DFT results

1. wurtzite gallium(III) nitride, germanium–nitrogen defect pair (Ge_Ga–N_i), lowest formation energy configuration for each q: HSE06 (remark: not checked against measurements) V_rel (q = 0) 10.9 Å^3, slope of the defect formation energy versus biaxial strain in the (001) plane (tensile positive) for charge state 0 -229 meV/%, strain derivative of the defect formation energy for uniaxial stress along [100] (tensile strain positive), charge state 0, minimum over defect orientations -114 meV/%, highest slope of formation energy vs. tensile strain among defect orientations, uniaxial stress along [100], charge 0 -5 meV/%
2. m-zirconium oxide, carbon–magnesium defect pair (C_O–Mg_Zr), lowest formation energy configuration for each q: HSE06 (remark: not checked against measurements) relaxation volume ΔV_rel of the +4 charge state, Fermi energy at the valence band edge 12.5 Å^3, relaxation volume for q = +4, EF at the CBM 10.2 Å^3, strain derivative of the defect formation energy, dE_f/dε, for biaxial tension in the (001) plane, q = +4, EF at the VBM -60 meV/%, strain derivative of the defect formation energy under uniaxial tension along [100], charge state +4, Fermi level at the VBM 38 meV/%